hexagonal Pt2Ge [P6_3/mmc], on the lattice of Ni2Ge | HSE06 hybrid DFT | electronic density of states near the Fermi level (within about 0.2 eV): 0.303 states/eV per atom
tetragonal AuAg2Zn [I-4m2] | PET-OMat-S (machine-learned potential) | cell volume per atom: 17.1 Å³ per atom